compound & theory & remark & migration barrier of the pair of substitutional W and a vacancy on Ir sites (along [1-10]) [eV] & migration barrier of the pair of substitutional W and a vacancy on Ir sites (along [11-1]) [eV] \\
\hline
W diffusion along the Σ3(112)[1-10] symmetric tilt GB in fcc Ir & DFT-PBEsol & the same calculation in r2SCAN missed its lab check & 1.99 & 2.15 \\